Simulation summary

Formula  Symmetry  System  measured  Method  Result
LaPdSb  F-43m, No. 216  -  -  TASK  direction-averaged hole mass m_h (harmonic mean) 0.160 m₀
AlInPBi  Pmm2  -  -  PBEsol  Debye temperature from elastic constants 221.9 K
CsSnFBr2  P2_1/m, No. 11  -  -  PBEsol  volume per atom 30.3 Å³/atom
rock-salt AlN  -  (001) biaxial strain, ε = -1.2%  unstrained AlN (P63mc): static permittivity 8.7 (ceramic, at 1 MHz)  r²SCAN+D3(BJ)-ATM  static dielectric constant ε_0 16.9